First-principles data

Calculations on the reaction SiCl3N(CH3)2* → SiCl2N(CH3)2* + Cl* on Si-terminated ZrSi2(021) (axes c < a < b) with RPBE//rev-vdW-DF2 yield a transition-state energy referenced to the vapor-phase reactant of 1.20 eV.

Calculations on the elementary step SiF₃I* + * → SiF₂I* + F* on tetragonal MoSi₂(112) with Si termination with RPBE//rev-vdW-DF2 (remark: only an estimate, as no saddle converged) yield a transition-state energy referenced to the vapor-phase reactant of 1.12 eV.

With RPBE//rev-vdW-DF2, we obtain for the reaction Mo(CH2CHCH2)Cp(CO)2* → Mo(CH2CHCH)Cp(CO)2* + H* on Mo(110) precovered with 4.6 H per nm² (1.75 nm² surface supercell) a transition-state energy referenced to the vapor-phase reactant of -1.59 eV and a ΔETS relative to the clean surface (gas-phase reference for both) of -0.12 eV.

With optB88-vdW//rev-vdW-DF2, we obtain for the formation of Ru(CH₃C(O)CHC(CH₂)O)(acac)2* + H* from Ru(acac)3* on Ru(0001) (acac: acetylacetonate) (remark: the same calculation in rev-vdW-DF2 missed its lab check) a transition-state energy referenced to the vapor-phase reactant of -2.89 eV.

Calculations on the reaction Ni(iPr-amd)2* → Ni(CH3CH(CH2)NC(CH3)NCH(CH3)CH3)(iPr-amd)* + H* on Al/Ni-terminated NiAl(110) precovered with 21.9 Ni per nm² (1.64 nm² cell, iPr-amd: N,N'-diisopropylacetamidinate) with RPBE//rev-vdW-DF2 (remark: the barrier may be far too high, as the path may not begin at the reactant's lowest pose) yield a transition-state energy referenced to the vapor-phase reactant of 0.80 eV.

Calculations on the elementary step SiBr₃I* + * → SiBr₂I* + Br* on tetragonal WSi₂(112) with Si termination with r2SCAN+rVV10//rev-vdW-DF2 (remark: the same calculation in rev-vdW-DF2 missed its lab check; the barrier may be far too high, as the path may not begin at the reactant's lowest pose; the saddle is mainly another motion than the bond's breaking) yield a transition-state energy referenced to the vapor-phase reactant of -0.25 eV.

Calculations on the reaction Rh(EtCp)(cod)* → Rh(cyclo[C(CHCH3)CHCHCHCH])(cod)* + H* on Rh(111) precovered with 1.3 (EtCp) per nm² (1.57 nm² cell, cod: 1,5-cyclooctadiene) with RPBE//rev-vdW-DF2 (remark: any barrier to entering the layer is left out) yield a transition-state energy referenced to the vapor-phase reactant of 1.74 eV.

Calculations on cleavage of iodine from surface-bound SiFI₃, with SiFI₂ and I both staying adsorbed, on NiSi₂(111) terminated by silicon with RPBE//rev-vdW-DF2 (remark: the saddle is mainly another motion than the bond's breaking) yield a transition-state energy referenced to the vapor-phase reactant of 0.73 eV.

Calculations on the reaction SiH3OC(CH3)(CHC(CH3)(O))* → acac* + SiH3* on Ru/Si-terminated CsCl-type RuSi(110) (acac: acetylacetonate) with RPBE//rev-vdW-DF2 (remark: it probably has a faster way to split) yield a transition-state energy referenced to the vapor-phase reactant of 0.72 eV.

With RPBE//rev-vdW-DF2, we obtain for the reaction Ti(N(CH3)2)4* → Ti(CH3NCH2)(N(CH3)2)3* + H* on Si-terminated C54-TiSi2(111) (remark: the barrier may be too low, as DFT didn't follow the whole path) a transition-state energy referenced to the vapor-phase reactant of 1.74 eV.

With r2SCAN+rVV10//rev-vdW-DF2, we obtain for the reaction Rh(acac)3* → Rh(acac)2* + acac* on Si-terminated MnP-type RhSi(011) (axes b < a < c) precovered with 2.5 N(CH3)2 per nm² (1.58 nm² cell, acac: acetylacetonate) (remark: the same calculation in rev-vdW-DF2 missed its lab check on clean surfaces' barriers; a lower path may have been missed; any barrier to entering the layer is left out) a transition-state energy referenced to the vapor-phase reactant of -0.38 eV.

With rev-vdW-DF2, we obtain for the loss of one CH₃CH(CH₂)CH₃ ligand from Al(CH₃CH(CH₂)CH₃)2(Me-amd)* to give Al(CH₃CH(CH₂)CH₃)(Me-amd)* + CH₃CH(CH₂)CH₃* on CoAl(110) (Al/Co-terminated) (Me-amd: N,N'-dimethylacetamidinate) (remark: this method missed its lab check; the saddle has no imaginary mode on a rigid slab) a transition-state energy referenced to the vapor-phase reactant of -1.73 eV.